Simulation summary

| crystal | space group | case | theory | result |
|---|---|---|---|---|
| ω-B₂W | - | - | PBEsol | electronic density of states near the Fermi level (within about 0.4 eV) 0.263 states/eV per atom |
| orthorhombic C₃Ge₄Si₇ | Imm2 | at 2.5 gigapascals | PBEsol | electronic density of states near the Fermi level (within about 0.4 eV) 0.125 states/eV per atom |
| Ta2Al3C4 | P63/mmc | - | revPBE | electronic density of states near the Fermi level (within about 0.4 eV) 0.135 states/eV per atom |
| monoclinic N₆NbTi₅ | C2/m | (001) biaxial strain, ε = -1.5% | PBEsol | electronic density of states near the Fermi level (within about 0.4 eV) 0.404 states/eV per atom; energy relative to the unstrained structure 8.781 meV/atom; average of the two in-plane principal stresses (tension taken as positive) -10.04 GPa |
| orthorhombic ReS₈Ta₂W | Pmm2 | (010) biaxial strain, ε = +1% | PBE+D3(BJ) | electronic density of states near the Fermi level (within about 0.4 eV) 0.215 states/eV per atom; energy relative to the unstrained structure 2.826 meV/atom; average of the two in-plane principal stresses (tension taken as positive) 2.667 GPa |
| rhombohedral C₈Ta₅Zr₃ | R3̄m | - | PBEsol | electronic density of states near the Fermi level (within about 0.4 eV) 0.283 states/eV per atom |
| Ag5In3Sb4 | Pmm2 | +1.6% biaxial strain in the (001) plane, other dimensions held | PBEsol | electronic density of states near the Fermi level (within about 0.4 eV) 0.387 states/eV per atom; energy relative to the unstrained structure 4.532 meV/atom; average of the two in-plane principal stresses (tension taken as positive) 1.897 GPa |
| trigonal ordered Hf₀.₅Zr₀.₅Mo₂N₃ | P312 | (0001) biaxial strain, ε = -0.5% | r2SCAN | electronic density of states near the Fermi level (within about 0.4 eV) 0.296 states/eV per atom; energy relative to the unstrained structure 1.020 meV/atom; average of the two in-plane principal stresses (tension taken as positive) -3.119 GPa |
| orthorhombic C₂HfNb | Fmmm | - | PBE | electronic density of states near the Fermi level (within about 0.4 eV) 0.288 states/eV per atom; relative energy E_rel (reference: Pmmn ordering) -2.941 meV/atom |
| trigonal ordered W₀.₅Mo₀.₅Al₅ | P312 | - | optB88-vdW | electronic density of states near the Fermi level (within about 0.4 eV) 0.180 states/eV per atom |
| monoclinic ordered CoGe₀.₅Si₀.₅ | P2₁ | under uniaxial strain of -0.5% in the [001] direction | PBE | electronic density of states near the Fermi level (within about 0.4 eV) 0.446 states/eV per atom; energy relative to the unstrained structure 0.214 meV/atom; applied uniaxial stress (σ > 0 for tension) -1.191 GPa |
| TiZr2Al | R-3m | - | PBE | electronic density of states near the Fermi level (within about 0.4 eV) 1.004 states/eV per atom; largest local spin magnetic moment μ_spin 1.218 μ_B |